Simulation summary

## Ag2GaAsSe4 (space group I-4)
LAK results
formation energy per atom: -0.28 eV atom⁻¹

## W3MoS8 (space group Imm2)
LDA results
remark: doubtful
conduction-band effective mass: 0.51 m_0

## GeSc2Te4 (space group I-4)
PET-MAD-S 1.6 (machine-learned potential) results
formation energy per atom: -0.78 eV atom⁻¹

## CeRu2Sb2 (space group I4/mmm)
LDA results
formation energy per atom: -0.35 eV atom⁻¹

## HfTiZr2Te8 (space group C2)
r²SCAN results
theoretical band gap: 0.00 eV

## Bi3SbS3 (space group P21/m), +1% equibiaxial strain in (100)
GGA-PBEsol results
theoretical band gap: 0.54 eV

## CrTa4NbSi6 (space group P2/m)
HISS results
magnetic moment per atom: 0.25 μB/atom

## Mo2S2SeTe (space group P21/m)
BEEF-vdW results
remark: doubtful: it includes the strain energy of another functional's geometry
formation energy per atom: -0.59 eV atom⁻¹

## PtCo3Al4 (space group P4/mmm)
GGA-PBEsol results
formation energy per atom: -0.70 eV atom⁻¹

## CaCuP (space group Amm2)
HSE03 results
V/N: 18.9 A^3/atom

## Ag2InBiI6 (space group R3), in the K2InBiI6 lattice
r²SCAN results
theoretical minimum direct band gap: 2.139 eV

## Cr3Hf2Ta3C8 (space group P2/m)
PET-OMat-S (machine-learned potential) results
lowest q = 0 optical phonon frequency ν_opt (minus sign if imaginary): -91.91 cm-1

## MnNi3S4 (space group P-43m)
r²SCAN results
V/N: 16.6 A^3/atom

## In2PAs (space group Pm), +0.5% biaxial strain in the (100) plane
r²SCAN results
V/N: 27.2 A^3/atom

## Fe2CoNi (space group P4/mmm)
GGA-PBEsol results
bulk modulus K: 180 GPa

## TaNb2Co2Al7 (space group Cm), uniaxial strain ε = +0.75% along [010]
r²SCAN results
mean density of states in a window of roughly ±0.4 eV centred on E_F: 0.612 states/eV per atom
strain-induced change in total energy: 0.720 meV/atom
uniaxial stress (+ tensile, − compressive): 2.178 GPa

## SrCu3Sn4O12 (space group Im-3)
GGA-PBEsol results
magnetic moment per atom: 0.15 μB/atom

## BaMoSe3 (space group P63/mmc), at 3 GPa
PBEsol+DMFT results
highest long-lived on-site d-electron moment in the paramagnetic (PM) phase: 1.236 μ_B
largest instantaneous d-electron local moment: 2.083 μ_B

## Hg3AsI3 (space group Pm)
WC results
remark: doubtful: it includes the strain energy of another functional's geometry
formation energy per atom: -0.31 eV atom⁻¹

## rhenium ditelluride (ReTe2) (space group P-3m1)
r²SCAN+rVV10 results
magnetic moment per atom: 0.50 μB/atom

## Pb2Sn2MgTe5 (space group R3m)
r²SCAN results
V/N: 32.2 A^3/atom

## CdTeMoO6 (space group P21212)
r²SCAN results
remark: doubtful: it includes the strain energy of another functional's geometry
formation energy per atom: -1.64 eV atom⁻¹

## C22H12N2O2S (space group P-1), P = 2 GPa
rVV10 results
lowest q = 0 optical phonon frequency ν_opt (minus sign if imaginary): 47.63 cm-1

## Sr2AuCd3 (space group Imm2)
MACE-MPA-0 (machine-learned potential) results
remark: without LO-TO splitting
highest Γ-point phonon frequency: 119 cm-1